Computed values

* Ag2Li7Mg5Ni4 [Cm], -0.5% biaxial strain in the (001) plane: r2SCAN cell volume per atom 14.9 Å^3/atom
* Hg2In3Li3Se8 [P-4]: PBEsol cell volume per atom 26.5 Å^3/atom
* PtTa [Pmma]: BEEF-vdW cell volume per atom 16.6 Å^3/atom
* ordered PbSnSe0.5S1.5 [Cmmm]: MACE-MPA-0 (machine-learned potential) cell volume per atom 26.9 Å^3/atom